| Formula | System | Functional | Remark | Cl–Cl bond length [Å] | Vertical position with respect to the top non-H surface atom prior to adsorption [Å] |
|---|---|---|---|---|---|
| F-terminated amorphous HfO₂ (6.7 F nm⁻²) | Cl atom (bonded to Cl) of intact adsorbed Cl2, adsorbed at a surface density of 0.84 × 10¹⁴ per cm² | r²SCAN+rVV10 | one small patch, and a learned potential made the glass; the surface is metastable, as it has a lower form | 2.02 | -1.0 |